Calculated properties

optPBE-vdW predicts that a (010)-oriented surface of monoclinic Ca2Zn3In [No. 8] (4.5 Å film) has an electron work function of 3.5 eV.
HSE06 gives a (101)-oriented surface of tetragonal cobalt digermanide (CoGe2) [No. 140] (7.5 Å film) an electron work function of 4.7 eV.
PBEsol predicts that the (100) surface of Y2Ni2Cu3 [C2/m] (13.2 Å film) has an electron work function of 3.2 eV.
r2SCAN predicts that a (001)-oriented surface of monoclinic Y2Al3Si2 [No. 12] (12.9 Å film) has an electron work function of 3.7 eV.
HSE06 predicts that the (100) surface of SrZnIn2Sn [I4mm] (7.1 Å film) has an electron work function of 3.8 eV.
LDA gives a film with its surfaces parallel to the (10-10) planes of Mg5Bi (about 8 Å thick ({11-20} on the underlying hexagonal axes), with Cd for the outermost Mg) an electron work function of 4.0 eV.
HSE06 gives a (100)-oriented surface of tetragonal Sr6MgAg [No. 139] (5.7 Å film) an electron work function of 2.5 eV.
PBEsol predicts that a substitutional Sb impurity at the Te site in a sheet of HfZrS2Te2 (8.33% Sb) has an electron work function of 5.2 eV.
r2SCAN gives a (101)-oriented surface of tetragonal CuAl5 [No. 123] (10.9 Å film) an electron work function of 4.2 eV.
HSE06 gives the (110) surface of Sn2SiGe2 [C2/m] (9.7 Å film) an electron work function of 4.3 eV.
rev-vdW-DF2 predicts that a substitutional In impurity at the Ge site (next to 2 S and 4 Se) in a sheet of Sn2Ge2S3Se5 (1 in 4) (remark: doubtful) has an electron work function of 6.3 eV.
PBEsol predicts that the (101) surface of TaNb4Ga3 [I4/mcm] (4.5 Å film) has an electron work function of 4.1 eV.
r2SCAN predicts that a (110)-oriented surface of cubic MgHfNiZn [No. 216] (6.7 Å film) has an electron work function of 4.1 eV.
rMS-RPBEl predicts that a film with its surfaces parallel to the (001) planes of Zn3In (about 8 Å thick, with Pb for the outermost In) has an electron work function of 4.0 eV.
BLYP predicts that a (110)-oriented surface of cubic Nb2VMo [No. 225] (6.7 Å film) has an electron work function of 3.8 eV.
rev-vdW-DF2 gives the (110) surface of AuCu [I41/amd] (12.0 Å film) an electron work function of 5.1 eV.
vdW-DF-cx gives the (110) surface of BaLa3 [P4/mmm] (10.5 Å film) an electron work function of 1.4 eV.
MGGAC gives a (001)-oriented surface of bct tin [No. 139] (11.8 Å film) an electron work function of 4.5 eV. Measurements on Sn (β (white), I41/amd) find a work function of 4.42 eV (photoelectric).
r2SCAN predicts that the (10-11) surface of CaMg6Zn6 [P6/mmm] (12.6 Å film) has an electron work function of 3.9 eV.
LDA predicts that a film with its surfaces parallel to the (110) planes of Ti2FeIn (about 8 Å thick (on the ordered crystal's own axes), with Cd for the outermost In) has an electron work function of 4.4 eV.
HSE06 gives a (010)-oriented surface of orthorhombic MgNiIn [No. 62] (8.6 Å film) an electron work function of 4.0 eV.
r²SCAN+SOC predicts that a (101)-oriented surface of tetragonal Ti4Ru5Si [No. 123] (11.9 Å film) has an electron work function of 3.6 eV.
optB88-vdW gives a (101)-oriented surface of tetragonal Ta5Mo4Pt [No. 123] (6.3 Å film) an electron work function of 4.0 eV.
PBEsol predicts that a (100)-oriented surface of orthorhombic Sr3InAlSi2 [No. 44] (8.5 Å film) has an electron work function of 3.2 eV.
r2SCAN gives a (111) film of Ti3Te (about 7 Å thick) an electron work function of 3.8 eV.
HSE06 gives a (101)-oriented surface of monoclinic Ba5Mg4In4 [No. 12] (14.1 Å film) an electron work function of 2.5 eV.
vdW-DF-cx gives a nanosheet of orthorhombic WReS4 [No. 59] (2 layers) an electron work function of 4.3 eV.
r2SCAN gives a (0001)-oriented surface of CrSi2-type niobium digermanide (13.5 Å film) an electron work function of 4.3 eV.
PBEsol predicts that a (11-20) film of La2SbSe (about 9 Å thick ({110} on the underlying cubic axes)) has an electron work function of 3.2 eV.
PBEsol predicts that a (10-11)-oriented surface of rhombohedral AgCu2Sn4 [No. 166] (7.4 Å film) has an electron work function of 4.2 eV.
LDA predicts that a (110)-oriented surface of tetragonal Zr2NbAg [No. 123] (7.2 Å film) has an electron work function of 3.8 eV.
PBEsol predicts that a (001)-oriented surface of tetragonal FeCo4Ni4 [No. 139] (6.9 Å film) has an electron work function of 4.9 eV.